GGA-PBEsol run on Ni₂SbTe₂ (112̄0) surface [#194], 5.8 Å slab (remark: doubtful: it includes the strain energy of another functional's geometry) finished: surface energy = 1.03 J m-2
DFT-LDA run on V₂Mn (0001) surface [#164], 10.4 Å slab (remark: doubtful: it includes the strain energy of another functional's geometry) finished: surface energy = 3.27 J m-2
PET-MAD-S 1.6 (machine-learned potential) run on gallium(III) antimonide (110) surface [#123], 8.7 Å slab finished: surface energy = 0.44 J m-2
PW91 run on TiTaSi₄ (010) surface [#38], 7.1 Å slab (remark: doubtful: it includes the strain energy of another functional's geometry) finished: surface energy = 1.69 J m-2
LAK run on zinc-blende TiC [F-43m], (110) surface, 8.3 Å film (remark: doubtful: it includes the strain energy of another functional's geometry) finished: surface energy = 2.09 J m-2; vs observed: TiC (Fm-3m): mean surface energy = 1.19 J/m² (polycrystal)
PET-OMAD-S (machine-learned potential) run on FeB-type titanium monosilicide (100) surface [#62], 6.5 Å slab finished: surface energy = 2.50 J m-2
r²SCAN run on ordered Sn₀.₅Si₂.₅C (010) surface [#8], 8.9 Å slab (remark: doubtful: it includes the strain energy of another functional's geometry) finished: surface energy = 1.28 J m-2
r²SCAN run on RbLuOS (112̄0) surface [#160], 7.4 Å slab (remark: doubtful: it includes the strain energy of another functional's geometry) finished: surface energy = 0.35 J m-2
GGA-PBE run on Ru₃Pt (100) surface [#44], 5.4 Å slab (remark: doubtful: it includes the strain energy of another functional's geometry) finished: surface energy = 2.90 J m-2
r²SCAN run on HfZrCN (112̄0) surface [#160], 9.8 Å slab finished: surface energy = 3.32 J m-2
GGA-PBE run on CuAuSn (001) surface [#139], 19.4 Å slab finished: surface energy = 0.65 J m-2
GGA-PBE run on B1 barium monosulfide (110) surface, 15.7 Å slab finished: surface energy = 0.68 J m-2
MACE-MPA-0+D3(BJ) (machine-learned potential) run on Al3InAsSb3 [R3m], (11-20) surface, 4.3 Å film finished: surface energy = 0.79 J m-2
r²SCAN+rVV10 run on Pd₃B (001) surface [#62], 4.8 Å slab (remark: doubtful: it includes the strain energy of another functional's geometry) finished: surface energy = 1.77 J m-2
MACE-MPA-0 (machine-learned potential) run on Zr₂PtNiSn₂ (112̄0) surface [#160], 4.4 Å slab finished: surface energy = 1.53 J m-2
GGA-PBEsol run on CuZn3 [P63/mmc], (0001) surface, 8.6 Å film (remark: doubtful: it includes the strain energy of another functional's geometry) finished: surface energy = 1.22 J m-2
GGA-PBE run on perovskite strontium tin oxide (001) surface [#62], 11.6 Å slab finished: surface energy = 1.08 J m-2
PET-OMat-S (machine-learned potential) run on palladium difluoride (001) surface [#205], 5.3 Å slab (remark: doubtful: the cells may differ in a second way, such as a distortion that only some of them made, so their differences needn't come from the stated change) finished: surface energy = -0.11 J m-2
GGA-PBE run on TaAsP [C2/m], (100) surface, 15.9 Å film (remark: doubtful: it includes the strain energy of another functional's geometry) finished: surface energy = 1.54 J m-2
GGA-PBEsol run on In2Ga2AlAs5 [R3m], (11-20) surface, 8.2 Å film finished: surface energy = 0.59 J m-2
LDA (VWN) run on B1 lead monosulfide (110) surface, 10.6 Å slab (remark: doubtful: it includes the strain energy of another functional's geometry) finished: surface energy = 0.65 J m-2
PBEsol+D3(BJ) run on ordered Na₀.₅Li₀.₅H₂N (010) surface [#43], 8.4 Å slab (remark: doubtful: it includes the strain energy of another functional's geometry) finished: surface energy = 0.41 J m-2
GGA-PBEsol run on Ti₂Co₄AgAl (100) surface [#65], 12.1 Å slab finished: surface energy = 2.51 J m-2
EAM (force field) run on NiAg [P-6m2], (11-20) surface, 5.4 Å film finished: surface energy = 1.21 J m-2